First-principles data

PBEsol gives triclinic Sc4CSeS2 [P-1] a compression modulus of 113 GPa.
HSE06 gives orthorhombic Ba2HgAs2 [Cmc21] (-0.8% biaxial strain in the (001) plane) a distance from Ba to its farthest first-shell neighbor of 3.477 Å.
MACE-MPA-0+D3(BJ) (machine-learned potential) gives MgZn4O5 [Immm] (-1% biaxial strain in the (001) plane) a V/N of 9.7 Å³/atom.
r2SCAN predicts that tetragonal CsIn3 [I-4m2] (-1.5% uniaxial strain along [001], other dimensions held) has a computed direct gap E_g,dir of 0.350 eV.